First-principles data

Within G0W0@r²SCAN (with r²SCAN's spin-orbit coupling added), GeSi2O6 (space group C2/c) is found to have a calculated E_g,dir − E_g (G0W0+SOC) of 0.04 eV. Within G0W0@r²SCAN (with r²SCAN's spin-orbit coupling added), aluminium antimonide is found to have a calculated E_g,dir − E_g (G0W0+SOC) of 0.53 eV. Within G0W0@r²SCAN (with r²SCAN's spin-orbit coupling added), SrZnO2 (space group Pnma) is found to have a calculated E_g,dir − E_g (G0W0+SOC) of 0.00 eV. indium monophosphide was studied in G0W0@r²SCAN (with r²SCAN's spin-orbit coupling added), where its calculated E_g,dir − E_g (G0W0+SOC) equals 0.00 eV. Within G0W0@r²SCAN (with r²SCAN's spin-orbit coupling added), tellurium(VI) oxide (space group R-3c) is found to have a calculated E_g,dir − E_g (G0W0+SOC) of 0.02 eV. alpha-PbO2-type GeO2 (space group Pbcn) was studied in G0W0@r²SCAN (with r²SCAN's spin-orbit coupling added), where its calculated E_g,dir − E_g (G0W0+SOC) equals 0.00 eV.